Simulation summary

tetragonal Cu₅Au (P4/mmm) was studied in r2SCAN meta-GGA, where its density of states within about 0.2 eV of the Fermi level equals 0.283 states/eV per atom, its Drude plasma energy (mean over directions) equals 8.274 eV, its Drude plasma energy (in the basal plane) equals 8.218 eV, its Drude plasma energy (along c) equals 8.386 eV, its resistivity times mean free path, ρλ (mean over directions) equals 7.790 10⁻¹⁶ Ω m² and its resistivity times mean free path, ρλ (in the basal plane) equals 7.602 10⁻¹⁶ Ω m².

tetragonal AlPt₂Mg (I4/mmm) was studied in DFT (PBEsol) (remark: without LO-TO splitting), where its highest zone-center phonon equals 351 cm-1.

Within MACE-MPA-0 (machine-learned potential), tetragonal Ag₈TiSc (P4/m) is found to have a volume of 18.0 Å³/atom.

monoclinic CdLi₂SiSe₂STe (Cm) ((001) biaxial strain, ε_∥ = +2.4%, ε_⊥ = 0) was studied in DD-r²SCANH, where its calculated smallest direct gap equals 3.089 eV.